Calculated properties

Within r2SCAN ΔSCF on r2SCAN+rVV10 geometries, a C atom (in a molecule with no bond to the surface; bonded to 3 H and C; one of 2 alike) of intact adsorbed Hf(MeCp)2Me(OMe) on amorphous SiO₂ bearing 4.1 silicon-bound CH₃ groups per square nanometer (areal coverage of 0.69 per square nanometer) (remark: its lab check passed, but had no case like this; one small patch, and a learned potential made the glass) is found to have a core-level C 1s binding energy (from the vacuum level of the adsorbate-free surface, calibrated to one measured line) of 289.62 eV.